| Compound | Space group | Theory | Result |
|---|---|---|---|
| Ti3MnPd2Al3 | P-62m | r²SCAN | aluminum 3p occupation number per atom 2.5; aluminum 3p band centre (filled states only, Fermi level at zero) -3.31 eV |
| Ac2 In1 Ni2 | Cmmm | r²SCAN | indium 5s occupation number per atom 1.2; indium 5s band centre (filled states only, Fermi level at zero) -5.38 eV; indium 5p occupation number per atom 1.9; indium 5p band centre (filled states only, Fermi level at zero) -1.81 eV |
| Rb2OsCl5F | I4mm | r2SCAN+rVV10 | rubidium 4p occupation number per atom 6.0; occupied Rb 4p band centre relative to the VBM -10.23 eV; osmium 5d occupation number per atom 5.9; occupied Os 5d band centre relative to the VBM -3.64 eV; chlorine 3p occupation number per atom 5.5; occupied Cl 3p band centre relative to the VBM -3.40 eV |
| In2 Pt1 Rh3 Y2 | P3m1 | r²SCAN | yttrium 4d occupation number per atom 1.9; yttrium 4d band centre (filled states only, Fermi level at zero) -2.46 eV; rhodium 4d occupation number per atom 8.5; rhodium 4d band centre (filled states only, Fermi level at zero) -1.95 eV; platinum 5d occupation number per atom 9.0; platinum 5d band centre (filled states only, Fermi level at zero) -3.21 eV |
| Na3 Tl5 | I4/mmm | r²SCAN | thallium 6s occupation number per atom 1.6; thallium 6s band centre (filled states only, Fermi level at zero) -6.10 eV; thallium 6p occupation number per atom 1.9; thallium 6p band centre (filled states only, Fermi level at zero) -2.23 eV |
| C12H12CdI2N2 | C2/c | r2SCAN+rVV10 | carbon 2p occupation number per atom 2.8; occupied C 2p band centre relative to the VBM -5.33 eV; iodine 5p occupation number per atom 5.6; occupied I 5p band centre relative to the VBM -1.70 eV |
| I2 La2 O4 Si1 | P-1 | r2SCAN+rVV10 | oxygen 2p occupation number per atom 4.9; occupied O 2p band centre relative to the VBM -3.60 eV; iodine 5p occupation number per atom 5.3; occupied I 5p band centre relative to the VBM -0.97 eV |
| O1 Sn1 Ti3 | Cmcm | r²SCAN | oxygen 2p occupation number per atom 4.9; oxygen 2p band centre (filled states only, Fermi level at zero) -7.80 eV |